Crystal  Symmetry  Case  Theory  Remark  Result
MgTiAu₄(110)  P4/mmm  9.6 Å film  r2SCAN+SOC  -  density of states within about 0.2 eV of the Fermi level 0.712 states/eV per atom
HfTaCN(11-20)  P3m1  7.7 Å film  DFT (r2SCAN)  -  density of states within about 0.2 eV of the Fermi level 0.447 states/eV per atom
PtAuAg₂(11-20)  P-6m2  8.4 Å film  DFT (r2SCAN)  -  density of states within about 0.2 eV of the Fermi level 0.512 states/eV per atom
PtPd₄Bi  -  (010) thin film, about 8 Å thick (on the ordered crystal's own axes), with Ni for the outermost Pd  DFT (r2SCAN)  -  density of states within about 0.2 eV of the Fermi level 0.833 states/eV per atom; spin polarisation near the Fermi level -39.27 %; largest spin moment on one atom 0.809 μB
Nb₅WMn₄(110)  P4/mmm  8.7 Å film  hybrid DFT (HSE06)  -  density of states within about 0.2 eV of the Fermi level 0.629 states/eV per atom; spin polarisation near the Fermi level -15.65 %; largest spin moment on one atom 3.757 μB
Hf₅Mn₄Ru  P4/mmm  -  hybrid DFT (HSE06)  -  density of states within about 0.2 eV of the Fermi level 0.673 states/eV per atom; spin polarisation near the Fermi level -39.59 %; largest spin moment on one atom 4.063 μB
RhCu₂In(100)  I-4m2  5.8 Å film  DFT-PBEsol  -  density of states within about 0.2 eV of the Fermi level 0.379 states/eV per atom
ZrGa₂Al₃  -  (001) thin film, about 12 Å thick (on the ordered crystal's own axes), with In for the outermost Al  HISS  -  density of states within about 0.2 eV of the Fermi level 0.245 states/eV per atom
BaLa₂Pt(11-20)  R-3m  10.6 Å film  DFT-PBEsol  -  density of states within about 0.2 eV of the Fermi level 1.507 states/eV per atom
YScFe₂CGe₂(010)  Cm  9.6 Å film  DFT (r2SCAN)  doubtful  density of states within about 0.2 eV of the Fermi level 0.480 states/eV per atom; spin polarisation near the Fermi level 6.36 %; largest spin moment on one atom 2.106 μB
HfVGe  P4/nmm  (100) surface, 7.3 Å film  vdW-DF3-opt1  -  density of states within about 0.2 eV of the Fermi level 0.981 states/eV per atom
Ni₂Se₃(10-11)  R-3c  7.5 Å film  hybrid DFT (HSE06)  -  density of states within about 0.2 eV of the Fermi level 0.397 states/eV per atom
Nb₄Mn₅Al(110)  P4/mmm  4.3 Å film  DFT (r2SCAN)  -  density of states within about 0.2 eV of the Fermi level 0.767 states/eV per atom; spin polarisation near the Fermi level -31.91 %; largest spin moment on one atom 2.874 μB
Hf5NbRh4  P4/mmm  (110) surface, 7.0 Å film  DFT-PBEsol  doubtful  density of states within about 0.2 eV of the Fermi level 0.915 states/eV per atom
TiVC(110)  I4₁md  4.3 Å film  DFT-PBEsol  -  density of states within about 0.2 eV of the Fermi level 0.764 states/eV per atom
Hf₂TaS₃Se₃  R3  -  DFT (LDA)  -  density of states within about 0.2 eV of the Fermi level 0.402 states/eV per atom